DFT results

Crystal & Case & Method & Remark & Equilibrium mole fraction at the temperature corresponding to a vapor pressure of 1 mmHg \\
\hline
gaseous Al2(NMe2)4(Me)2 in the saturated vapor over solid Al2(NMe2)4(Me)2 & molecular crystal, space group P21/c, 4 formula units per primitive cell, hypothetical packing copied from the Ga analogue, an ordered model of a disordered crystal & r2SCAN+rVV10//rev-vdW-DF2 & the same calculation in rev-vdW-DF2 missed its lab check on differences between like compounds; melting and decomposition are ignored & 1 \\
gaseous CuC3F5O2 in the saturated vapor over solid Cu4(C3F5O2)4 (C3F5O2 has SMILES O=C([O-])C(F)(F)C(F)(F)F) & molecular crystal, space group P-1, 2 formula units per primitive cell, an ordered model of a disordered crystal & rev-vdW-DF2 & this method missed its lab check on differences between like compounds; melting and decomposition are ignored; this method overstates metal-organics' vapor pressures, on average over tenfold; the crystal's bond lengths may be wrong, to judge by measurements; a very soft mode may overstate the entropy and pressure; this functional's sublimation energies depend on the pseudopotentials & 2.4e-17 \\
gaseous InC6H16NO in the saturated vapor over solid In2(C2H6NO)2(Et)4 (C2H6NO has SMILES NCC[O-]) & molecular crystal, space group P21/c, 2 formula units per primitive cell, hypothetical packing copied from the Al analogue & r2SCAN+rVV10//rev-vdW-DF2 & the same calculation in rev-vdW-DF2 missed its lab check on differences between like compounds; melting and decomposition are ignored & 0.0013 \\
gaseous CuC8H17N2 in the saturated vapor over solid Cu2(iPr-amd)2 & molecular crystal, space group C2/c, 4 formula units per primitive cell & r2SCAN+rVV10//rev-vdW-DF2 & the same calculation in rev-vdW-DF2 missed its lab check on differences between like compounds; melting and decomposition are ignored; a very soft mode may overstate the entropy and pressure & 1.2e-17 \\
gaseous AlC12H25N2 in the saturated vapor over solid Al2(C8H15N2)2(Et)4 (C8H15N2 has SMILES CCC(C)N=C1CCC[N-]1) & molecular crystal, space group P21/c, 2 formula units per primitive cell & rev-vdW-DF2 & this method missed its lab check on differences between like compounds; melting and decomposition are ignored; this method overstates metal-organics' vapor pressures, on average over tenfold; this functional's sublimation energies depend on the pseudopotentials & 1 \\
gaseous ZnC7H14O2 in the saturated vapor over solid Zn4(C5H9O2)4(Et)4 (C5H9O2 has SMILES [O-]CC1CCCO1) & molecular crystal, space group I41/a, 2 formula units per primitive cell & PBE0-D4//rev-vdW-DF2 & the same calculation in rev-vdW-DF2 missed its lab check on differences between like compounds; melting and decomposition are ignored; this method overstates metal-organics' vapor pressures, on average over tenfold & 0.060 \\
gaseous CuC14F21H12O8P2 in the saturated vapor over solid Cu2(C6H6F9O3P)4(O2CCF3)2 (C6H6F9O3P has SMILES FC(F)(F)COP(OCC(F)(F)F)OCC(F)(F)F) & molecular crystal, space group P21/c, 2 formula units per primitive cell, an ordered model of a disordered crystal & r2SCAN-D4//rev-vdW-DF2 & the same calculation in rev-vdW-DF2 missed its lab check on differences between like compounds; melting and decomposition are ignored; this method overstates metal-organics' vapor pressures, on average over tenfold; a very soft mode may overstate the entropy and pressure & 0.84 \\
gaseous CdC13H31NP2Se2 in the saturated vapor over solid Cd2(C12H28NP2Se2)2(Me)2 (C12H28NP2Se2 has SMILES CC(C)P(=[Se])(N=P([Se-])(C(C)C)C(C)C)C(C)C) & molecular crystal, space group P-1, 1 formula unit per primitive cell & PBE0-D4//rev-vdW-DF2 & the same calculation in rev-vdW-DF2 missed its lab check on differences between like compounds; melting and decomposition are ignored; this method overstates metal-organics' vapor pressures, on average over tenfold & 1 \\